Calculated properties

crystal & space group & system & theory & surface energy [J/m2] \\
\hline
Cr2Mn & P-3m1 & (10-11) surface, 9.9 Å film & PBEsol & 3.71 \\